| crystal | symmetry | system | theory | result |
|---|---|---|---|---|
| ordered In0.5Ga0.5Sn2P | P-6m2, no. 187 | - | GGA-PBE | density of states N(E) averaged over approximately EF ± 0.4 eV 0.457 states/eV per atom |
| Ta3CN2 | R32 | - | LAK | density of states N(E) averaged over approximately EF ± 0.4 eV 0.443 states/eV per atom; mixing enthalpy with respect to P-6m2 TaN and P-6m2 TaC -24.04 meV/atom |
| 1T-TiSe2 | P-3m1 | Zr substituting for Ti, 1 in 9 | r²SCAN+D3(BJ) | density of states N(E) averaged over approximately EF ± 0.4 eV 0.264 states/eV per atom |
| ordered Zr0.2Ti0.8N | Immm, no. 71 | oxygen substituting for nitrogen (site 1 of 3), 20% O | SCAN | density of states N(E) averaged over approximately EF ± 0.4 eV 0.476 states/eV per atom |